According to r²SCAN+rVV10, double perovskite CdSr2TeO6 has a density of 6.23 g/cm³, an energy above competing phases of -34 meV/atom and a cohesive energy of 4.73 eV/atom.

According to hybrid DFT (HSE06), Na7AgTe4 (P-43m) has a computed band gap of 2.44 eV.

According to DFT (r2SCAN), WCr2Al2O12 (P-1) has a volume of 14.5 Å³/atom.

At the DFT (r2SCAN) level, Pd3Ni3Ti2 (P3m1) shows a formation energy of -0.50 eV/atom.

According to PBE0, Li2LuYO4 (I-4m2) has a computed least direct gap of 6.55 eV, a computed band gap with spin-orbit coupling of 6.46 eV, a density of 5.74 g/cm³ and an energy above competing phases of 25 meV/atom.

According to HSE06+D3, Re8TlTe8Se8Cl31 (P1) has a computed band gap of 2.02 eV.

At the DFT (r2SCAN) level, Zn2MgAs2 (P-3m1) shows a bulk modulus of 70 GPa.

At the DFT (r2SCAN) level, a neutral vacant Fe site in RhFeSi2 (P2_1) shows a change of the net moment by a vacancy of 2.75 μB.

At the DFT (r2SCAN) level, Al5Ag2Sc (Pmma) shows a bulk modulus of 97 GPa.

At the DFT (PBEsol) level, Rh4VTiMg2 (Fd-3m) shows a magnetic moment of 0.00 μB/atom.

According to DFT (PBEsol), Ga2Ni4Ge5(01-15) surface (R-3m) (ISPIN = 1) has a work function of 4.51 eV.

According to r²SCAN+rVV10, YLa4ON4 (R-3m) has a formation energy of -2.01 eV/atom.

According to r²SCAN+rVV10, PbHg3In2Te8 (P-4) has a magnetic moment of 0.00 μB/atom.

At the DFT (r2SCAN) level, Zr2CoCaO6 (R-3) shows a bulk modulus of 152 GPa.

At the r²SCANh level, Cu15Zn8InGe8S32 (P-4) shows a magnetic moment of 0.00 μB/atom.

According to r²SCAN+rVV10, Na2ScHf2As3S2 (I4/mmm) (face: (0 0 1)) has a mean surface energy of the equilibrium shape of 0.51 J/m², a share of the equilibrium shape on its main form of face of 49 %, a flatness of the equilibrium shape of 2.16, an elongation of the equilibrium shape of 1, a sphericity of the equilibrium shape of 0.78 and a formation energy of a 5 nm particle of -1.257 eV per atom.

According to r²SCAN+rVV10, CuS (Pbca) has a shear modulus of 29 GPa and a Young's modulus of 80 GPa.

At the DFT (r2SCAN) level, Ti4C3N (I4/mmm) shows a bulk modulus of 274 GPa.

At the DFT-LDA level, La3RuPt2In3 (P-62m) shows a shear modulus of 29 GPa and a Young's modulus of 80 GPa.

According to r²SCAN+rVV10, HgNa2Cl4 (Fd-3m) has a formation energy of -1.56 eV/atom.

According to DFT (r2SCAN), AlFeMnW (F-43m) has a density of 10.85 g/cm³, an energy above competing phases of 88 meV/atom and a cohesive energy of 4.95 eV/atom.

At the DFT (r2SCAN) level, Ru8Ag8O27 (P-1) shows a computed band gap of 0.00 eV.

According to DFT (r2SCAN), In2Ba2O5(114) surface (I4_122) has a surface energy of 0.81 J/m2.

According to hybrid DFT (HSE06), BaHf(BO3)2 (R-3) has a computed band gap of 6.59 eV.